Calculated properties

Formula; Theory; Remark; E(step foot) − E(terrace) [eV]
isolated Ti atom adsorbed at the B-type ledge of Au(111) (triangular microfacet geometry); PBEsol; the adatom is metastable, as it's lower once it enters or rearranges the surface; -1.054